DFT results

[DFT (LDA)] Zr3Ir2Cu (Cmmm): N(E) within ~0.2 eV of EF = 0.672 states/eV per atom
[SCAN] Y2WMoSi2C (Cm), -2% uniaxial deformation along [001]: N(E) within ~0.2 eV of EF = 0.244 states/eV per atom
[r2SCAN+SOC] Ta3Ru3Ga2 (R3m): N(E) within ~0.2 eV of EF = 0.581 states/eV per atom
[AM05] Ti3Pd5 (P4/mmm), -1.2% uniaxial strain along [100]: N(E) within ~0.2 eV of EF = 0.720 states/eV per atom
[LAK] Ti3MoAl2 (P4/mmm), under 6 GPa: N(E) within ~0.2 eV of EF = 0.598 states/eV per atom
[SCAN] AgIn (R-3m): N(E) within ~0.2 eV of EF = 0.353 states/eV per atom, avg. Fermi velocity vF = 11.97 10⁵ m/s
[DFT-r2SCAN] V2W2Mo3 (C2/m): N(E) within ~0.2 eV of EF = 0.484 states/eV per atom
[MS2] W2Nb2CN (P3m1): N(E) within ~0.2 eV of EF = 0.481 states/eV per atom
[OFR2] AuSnBi (P3m1): N(E) within ~0.2 eV of EF = 0.465 states/eV per atom, avg. Fermi velocity vF = 10.97 10⁵ m/s
[DFT (LDA)] Hf4N3 (C2/m): N(E) within ~0.2 eV of EF = 0.355 states/eV per atom
[SG4] Ni2IrPtCu2Al2 (P-4m2): N(E) within ~0.2 eV of EF = 0.579 states/eV per atom
[DFT-PBEsol] Nb2TaC2 (C2/c): N(E) within ~0.2 eV of EF = 0.377 states/eV per atom, G_Hill = 147.8 GPa, Young's modulus (Voigt–Reuss–Hill average) = 370.5 GPa, Hill-averaged Poisson ratio = 0.254, polycrystalline longitudinal elastic wave velocity vl = 6.644 km/s, transverse elastic wave velocity in the polycrystal = 3.818 km/s
[r2SCAN+rVV10] SnCdSeTe (R3m), keeping the SnGeSeTe lattice: N(E) within ~0.2 eV of EF = 0.097 states/eV per atom
[SG4] ScNi4Zn (F-43m), -0.75% isotropic strain within the (001) plane: N(E) within ~0.2 eV of EF = 0.641 states/eV per atom
[optB88-vdW] AlPd6Te (P4/mmm), on the lattice of ScPd6Te: N(E) within ~0.2 eV of EF = 0.717 states/eV per atom
[DFT-PBEsol] Mg5Pd4Fe (P4/mmm) (remark: doubtful): N(E) within ~0.2 eV of EF = 0.390 states/eV per atom
[DFT-HSE06] Zr2MnHg (P4/mmm), under 7.5 GPa: N(E) within ~0.2 eV of EF = 0.583 states/eV per atom, avg. Fermi velocity vF = 3.721 10⁵ m/s
[DFT-HSE06] In2Te (Cmcm), under 2 GPa: N(E) within ~0.2 eV of EF = 0.265 states/eV per atom
[HSEsol+SOC] Au7Ni2 (P-31m), -1% uniaxial deformation along [1-100]: N(E) within ~0.2 eV of EF = 0.388 states/eV per atom
[DFT-HSE06] IrCo4Al5 (P4/mmm): N(E) within ~0.2 eV of EF = 0.224 states/eV per atom
[DFT-PBEsol] Ag2Zn3Al3 (R32) (remark: doubtful): N(E) within ~0.2 eV of EF = 0.176 states/eV per atom
[r2SCAN+SOC] TaNbPd6 (P-6m2), -2% isotropic strain within the (11-20) plane: N(E) within ~0.2 eV of EF = 0.515 states/eV per atom
[DFT-HSE06] IrCu4Ag (P3m1), +2% uniaxial strain along [11-20] (remark: doubtful: the average over energy may be far from the value at the Fermi level itself, and can even change the other way): N(E) within ~0.2 eV of EF = 0.380 states/eV per atom
[DFT-PBEsol] CoNi2AuIn2 (P-4m2) (remark: not the ground state): N(E) within ~0.2 eV of EF = 1.214 states/eV per atom, spin polarisation near the Fermi level = -62.47 %, maximum site-projected spin moment = 1.279 μ_B